- LaBrI2 in Cmcm: r2SCAN+D3(BJ) cell volume per atom 37 A^3/atom
- Sr4As (strontium arsenide) in Pm-3m: r²SCAN cell volume per atom 48 A^3/atom
- SrPd2In in P63/mmc: GGA-PBEsol cell volume per atom 23 A^3/atom
- SrRhSi6 (strontium rhodium silicide) in P4/mmm: WC calculated E_gap 0.0 eV
- Zr4CP3 in Pm-3m: r²SCAN (remark: doubtful: the cell and its end members may not have kept one structure) E_mix (ref. ZrC and ZrP, both Fm-3m) 172.6 meV/atom
- K2HfCl2I4 in C2/m, under uniaxial strain of +2.4% in the [001] direction, other dimensions fixed: evGW@r2SCAN calculated E_gap 5.1 eV
- BaPdZn2Si in I4mm, +1.5% shear strain between [110] and [001]: HSE (remark: without LO-TO splitting) highest-frequency Γ mode without LO–TO splitting 267 cm⁻¹
- Y4CNS2 in P2/m: rVV10 (remark: doubtful: it includes the strain energy of another functional's geometry) ΔHf -1.7 eV atom⁻¹
- Ga2C (gallium carbide) in P63/mmc: RPA@r2SCAN ΔHf 0.4 eV atom⁻¹
- Ba-Sr-Mg-Ag compound BaSr2MgAg2 in I4mm: AM05 DOS within ~0.4 eV of EF 0.811 states/eV per atom
- YSc5WO12 (yttrium scandium tungsten oxide) in P1: GGA-PBEsol cell volume per atom 12 A^3/atom
- Rb3NbO4 (rubidium niobium oxide) in I4/mmm: GGA-PBEsol ΔHf -1.6 eV atom⁻¹
- Al2PAsO8 in Cmmm, in the unit cell of Al2PSbO8: r2SCAN+D3(BJ) calculated E_gap 1.7 eV
- Y2VPt3 in R-3m: r²SCAN volumetric mass density 12.06 g/cm³, mean NN distance 2.794 Å, length of lattice vector a 5.528 Å, unit-cell edge length c 12.71 Å, mean bond length between the Pt site and its 12 nearest neighbours 2.941 Å
- SnB2TiSe6 in R-3: GGA-PBEsol cell volume per atom 23 A^3/atom
- LaPtSb (lanthanum platinum antimonide) in Cmcm: optB86b-vdW DOS within ~0.4 eV of EF 0.449 states/eV per atom
- Mg3Pt2Au in P4/mmm, +0.75% biaxial strain in the (110) plane: r2SCAN-L cell volume per atom 16 A^3/atom
- CsCd4P2As in P4/mmm, in the unit cell of CsMg4P2As: HSE calculated E_gap 1.0 eV
- AgCu2PS4 in Pmn21: PET-MAD-S 1.6+D3(BJ) (machine-learned potential) cell volume per atom 18 A^3/atom
- Zn2GeSiAs4 in I-4: HSE calculated E_gap 1.4 eV
- Sr2MnSeO6 in I4/m: r²SCAN (remark: not the ground state) ΔHf -2.1 eV atom⁻¹
- In-Mg-Bi compound InMgBi in F-43m, pressurized to 3 GPa: HSE03 cell volume per atom 29 A^3/atom
- AlB2-type YSi2, under uniaxial strain of +1.6% in the [0001] direction, other dimensions fixed: TPSS calculated E_gap 0.0 eV [lab value: unstrained YSi2 (phase not stated): band gap = 0 eV (metallic, no gap)]
- Zn2ZrO4 in Imma: HSE calculated E_gap 3.9 eV